| formula | symmetry | case | method | V/N [Å³ per atom] |
|---|---|---|---|---|
| ordered Ta0.5Nb0.5CoSi | #115 | ε_biax = +1.5% in the (001) plane | r²SCAN | 14.9 |